crystal & functional & C-O distance in the transition state (breaking bond) [Å] & magnitude of the transition state's imaginary frequency (rigid slab) [cm-1] & net Bader charge on the adsorbate in the transition state [e] & zero-point correction to the forward barrier [eV] \\
\hline
the reaction CH3OH* → CH3* + OH* on Rh(100) & rev-vdW-DF2 & 1.87 & 590 & -0.12 & -0.13 \\